Simulation summary

When the reaction Si3H8(g) + H* → SiH3* + Si2H6(g) (exchange with a surface group; the molecule's Si atom gives one of its own H atoms to the leaving group, and takes the surface's) at a surface Si atom on Si(001)-(2×1):H with a single Ge atom directly beneath the reaction site (2.36 nm² surface cell) is calculated with transition-state theory on ωB97M-V//r²SCAN+rVV10 with a CCSD(T) cluster correction (remark: not checked against measurements; a higher saddle may lie on the way; a lower path may exist), the log10 of the rate constant in s⁻¹ from the adsorbed state at 800 °C is 3.2 and the log10 of the rate constant in s⁻¹ from the adsorbed state at 1000 °C is 4.7.
We ran transition-state theory on HSE06-D3(BJ)//r²SCAN+rVV10 on the reaction Si-H* + GaMe3 → Si-GaMe2* + CH4 (ligand exchange on a hydrogen-ended surface) on Si(111), with one H on each top Si atom (1.15 nm² cell) (remark: not checked against measurements) and found that its log10 of the rate constant (s⁻¹) for reaction from the adsorbed state at 300 °C is 1.3 and its log10 of the rate constant (s⁻¹) for reaction from the adsorbed state at 400 °C is 2.8.
We ran transition-state theory on rev-vdW-DF2//r²SCAN+rVV10 on the etch step (*O)3SnF + HF(g) → (*O)2SnF2···*OH (HF adding across the Sn-O back bond; Sn in place of the reacting Si atom) on α-cristobalite SiO2(101) surface with 4.9 single silanols/nm² (1.63 nm² surface cell) (remark: r2SCAN+rVV10 missed its lab check on barriers; a lower adsorbed state, with the proton already passed, may exist) and found that its log10 of the rate constant in s⁻¹ for reaction from the adsorbed state at 25 °C is 8.6, its log10 of the rate constant in s⁻¹ for reaction from the adsorbed state at 250 °C is 10.5 and its log10 of the rate constant in s⁻¹ for reaction from the adsorbed state at 600 °C is 11.6.